Simulation summary

ZrCu2Cd intermetallic (space group Fm-3m)
functional: WC
average volume per atom: 15.7 Å^3/atom